First-principles data

## RuIrNi4Al2C in P4/mmm, +1.2% uniaxial strain along [110]
r²SCAN results
mean transverse strain: -0.432 %